Computed values

With transition-state theory on optB88-vdW//r2SCAN+rVV10 (no better than guessing on published processes), we obtain for the initial uptake of bis(ethylcyclopentadienyl)ruthenium with no inhibitor on bare Ru(0001) versus amorphous Ta2O5 with 4.7 OH per nm² (precursor at 10 Pa) (remark: r2SCAN+rVV10 missed its lab check on sticking probabilities; first steps on ideal surfaces, not a film's selectivity; one patch of a glass that a learned potential made; the slab has a lower form; this approach missed its lab check on selectivity; uptake on Ru(0001) may be too high) a log10 of the Ru(0001)/Ta2O5 uptake rate ratio at 350 °C of 5.7.

With DFT (r2SCAN), we obtain for a pair of hydrogen and nitrogen interstitials in elemental tantalum (#229) (supercell with 108 lattice sites) (remark: not checked against measurements; only an order of magnitude, with no vibrational entropy) a common logarithm of the equilibrium pair formation constant at 100 °C (pairs over the product of unbound solutes, each normalised per host atom, at infinite dilution) of 1.1 and a common logarithm of the equilibrium pair formation constant at 400 °C (pairs over the product of unbound solutes, each normalised per host atom, at infinite dilution) of 0.9.

With rev-vdW-DF2//r2SCAN+rVV10, we obtain for the reaction HfCp(NMe2)3 → C11H22HfN3* + H* (by C-H scission; HfCp(NMe2)3 = (cyclopentadienyl)tris(dimethylamido)hafnium) at a full inhibitor layer of methanethiol (bound by MeSH → CH3S* + ½ H2; 6.1 per nm²) on bare copper(111) (1.48 nm² surface unit cell) (remark: not checked against measurements; the inhibitors move aside, over an unknown barrier) an ETS relative to the separated reactants of 1.59 eV, a reaction barrier from the adsorbed state of 2.22 eV and a transition-state energy difference between the inhibited and uninhibited surfaces (inhibited − uninhibited, each at its best site) of 1.93 eV.

With harmonic transition-state theory on optB88-vdW//rev-vdW-DF2, we obtain for the reaction H2* + Cl* → HCl* + H* on Ir(111) precovered with 5.8 I per nm² (1.03 nm² surface supercell) (remark: the same calculation in rev-vdW-DF2 missed its lab check on clean surfaces' barriers; an adsorbed state may be short-lived; only a state on top of the layer, and a chemisorbed one may have been missed) a log10 of the forward rate constant in s⁻¹ at 200 °C, per site at unit coverages of 3.7, a log10 of the forward rate constant in s⁻¹ at 300 °C, per site at unit coverages of 4.8 and a log10 of the forward rate constant in s⁻¹ at 400 °C, per site at unit coverages of 5.6.